Calculated properties

Formula, Symmetry, Functional, Formation enthalpy [eV per atom]
tetragonal Au2GaHf, "P4/mmm, #123", HSE06, -0.31